compound & space group & theory & main peak position of the TDDFT energy-loss function [eV] \\
\hline
BCV$_2$ & Cmcm, #63 & time-dependent LDA & 25.3 \\
LiAlS2 & I-42d & time-dependent r2SCAN & 18.1 \\
B$_2$CrMo & I4$_1$md, #109 & time-dependent LDA & 26.0 \\
Li$_2$S$_4$SiSr & I$\bar{4}$2m, #121 & time-dependent r2SCAN & 17.7 \\